First-principles data

At the r2SCAN+rVV10 shifted to the HSE06 gap level, Cs3PtO2 (Pnnm) shows a refractive index at 589 nm (along a) of 1.86, a refractive index at 589 nm (along b) of 1.98 and a refractive index at 589 nm (along c) of 1.89. At the r²SCAN level, CaPd3Cu8 (P3m1) shows a colour CIELAB (L*) of 83, a colour CIELAB (a*) of 0.00, a colour CIELAB (b*) of 4 and a colour CIELAB (C*) of 4.